DFT results

trigonal BAl₂Sb₂As (No. 156)
functional: MS2
density of states within about 0.2 eV of the Fermi level: 0.083 states/eV per atom

ReWS3Se, sheet, on the lattice of NbWS3Se
functional: DFT-PBEsol
density of states within about 0.2 eV of the Fermi level: 0.529 states/eV per atom

tetragonal CsCuVN₂ (No. 115)
functional: DFT-PBEsol
density of states within about 0.2 eV of the Fermi level: 0.481 states/eV per atom
spin polarisation near the Fermi level: -0.91 %
largest spin moment on one atom: 0.241 μB

C40 VSi₂
functional: optB88-vdW
density of states within about 0.2 eV of the Fermi level: 0.551 states/eV per atom

Sn2CGe (P-4m2), at 4 GPa
functional: DFT-r2SCAN
density of states within about 0.2 eV of the Fermi level: 0.085 states/eV per atom

cubic TaCo₂ (No. 227)
functional: DFT-PBEsol
density of states within about 0.2 eV of the Fermi level: 1.566 states/eV per atom

tetragonal NiFe (No. 129), Cmme symmetry before relaxation
functional: DFT (LDA)
density of states within about 0.2 eV of the Fermi level: 0.960 states/eV per atom
mean Fermi velocity: 2.977 10⁵ m/s
spin polarisation near the Fermi level: -28.72 %
largest spin moment on one atom: 2.415 μB
measured: Fe0.5Ni0.5 (alloy, Fm-3m): ordered moment = 2.6 μB (for Fe, neutron diffraction and magnetometry)

ScGe2InTe5 (P3m1)
functional: vdW-DF-cx
remark: doubtful
density of states within about 0.2 eV of the Fermi level: 0.142 states/eV per atom

AgNiF4 (Cmmm)
functional: WC
remark: doubtful
density of states within about 0.2 eV of the Fermi level: 0.388 states/eV per atom
spin polarisation near the Fermi level: 33.45 %

tetragonal BaBi₂Pb (No. 123)
functional: DFT-PBEsol
density of states within about 0.2 eV of the Fermi level: 0.664 states/eV per atom
shear modulus (Hill average): 19.31 GPa
Young's modulus (Hill average): 50.36 GPa
elastic constant C11: 58.61 GPa
elastic constant C12: 32.32 GPa
elastic constant C13: 34.36 GPa

ZrMoCoSi2 (I-4m2), +1% biaxial strain in the (001) plane
functional: DFT-PBEsol
density of states within about 0.2 eV of the Fermi level: 1.041 states/eV per atom
spin polarisation near the Fermi level: -25.17 %
largest spin moment on one atom: 0.649 μB
energy relative to the unstrained cell: 1.836 meV/atom
mean in-plane stress, positive in tension: 1.745 GPa

hexagonal Pd₂CuPb (No. 187), P = 4 GPa
functional: DFT-r2SCAN
density of states within about 0.2 eV of the Fermi level: 0.520 states/eV per atom

Ti2NbAl5 (Pmm2), -2% biaxial strain in the (100) plane
functional: WC
density of states within about 0.2 eV of the Fermi level: 0.479 states/eV per atom

niccolite (NiAs)
functional: DFT-PBEsol
density of states within about 0.2 eV of the Fermi level: 0.562 states/eV per atom
melting point: 1156 K
measured: melting point = 968 °C

hexagonal LaNi₃Sn₂ (No. 191)
functional: DFT-PBE
density of states within about 0.2 eV of the Fermi level: 1.026 states/eV per atom

Cr3GaO (Pm-3m), at 15 GPa
functional: DFT-PBEsol
density of states within about 0.2 eV of the Fermi level: 0.884 states/eV per atom

cubic PtSi (No. 225), P = 12 GPa
functional: DFT (LDA)
density of states within about 0.2 eV of the Fermi level: 0.382 states/eV per atom
mean Fermi velocity: 10.10 10⁵ m/s
enthalpy relative to the Pnma structure: 411.4 meV/atom

B2 DyAl
functional: DFT-PBEsol
density of states within about 0.2 eV of the Fermi level: 4.841 states/eV per atom
mean Fermi velocity: 0.640 10⁵ m/s
spin polarisation near the Fermi level: -91.00 %
largest spin moment on one atom: 4.729 μB

hexagonal VMoS₂Te₂ (No. 187)
functional: PBE+D3(BJ)
density of states within about 0.2 eV of the Fermi level: 0.634 states/eV per atom
spin polarisation near the Fermi level: -36.43 %
largest spin moment on one atom: 0.460 μB

orthorhombic MnFe₇ (No. 65)
functional: DFT-r2SCAN
density of states within about 0.2 eV of the Fermi level: 0.667 states/eV per atom
spin polarisation near the Fermi level: -16.28 %
largest spin moment on one atom: 2.562 μB

monoclinic TiIr₂NiSi₄ (No. 6)
functional: PW91
density of states within about 0.2 eV of the Fermi level: 0.561 states/eV per atom

trigonal TaNbCN (No. 156), +2.4% strain along [0001], no Poisson relaxation
functional: SCAN
density of states within about 0.2 eV of the Fermi level: 0.518 states/eV per atom
mean Fermi velocity: 3.778 10⁵ m/s

A15 V₃Al
functional: DFT (LDA)
density of states within about 0.2 eV of the Fermi level: 1.927 states/eV per atom
largest spin moment on one atom: 0.000 μB

rhombohedral Si₂CGe (No. 160), -0.5% [0001] uniaxial strain
functional: GFN1-xTB (tight binding)
density of states within about 0.2 eV of the Fermi level: 0.115 states/eV per atom
energy relative to the unstrained cell: 0.226 meV/atom
uniaxial stress, positive in tension: -1.087 GPa

Pt3PdGeSi3 (Pm)
functional: DFT-PBE
density of states within about 0.2 eV of the Fermi level: 0.256 states/eV per atom

orthorhombic ordered PtGe₀.₅Si₀.₅ (No. 26)
functional: revTPSS
density of states within about 0.2 eV of the Fermi level: 0.230 states/eV per atom

1T-LiTiS₂
functional: revTPSS
density of states within about 0.2 eV of the Fermi level: 0.497 states/eV per atom
mean Fermi velocity: 3.822 10⁵ m/s

HfZrN2 (P4/mmm)
functional: SCAN
density of states within about 0.2 eV of the Fermi level: 0.294 states/eV per atom
mean Fermi velocity: 10.66 10⁵ m/s

PdCuNiSn (F-43m), at 5 GPa
functional: DFT-PBEsol
density of states within about 0.2 eV of the Fermi level: 0.474 states/eV per atom
mean Fermi velocity: 7.353 10⁵ m/s

orthorhombic TiVSi₄ (No. 22), (100) plane strained biaxially by -1.2%
functional: DFT-PBE
density of states within about 0.2 eV of the Fermi level: 0.316 states/eV per atom
energy relative to the unstrained cell: 4.975 meV/atom
mean in-plane stress, positive in tension: -4.986 GPa

Hf2P (P-62m), +1.5% biaxial strain in the (0001) plane
functional: DFT-PBE
density of states within about 0.2 eV of the Fermi level: 0.824 states/eV per atom

hexagonal ordered Ta₀.₅Nb₀.₅N (No. 187), +1.5% [112̄0] uniaxial strain
functional: TPSS
density of states within about 0.2 eV of the Fermi level: 0.066 states/eV per atom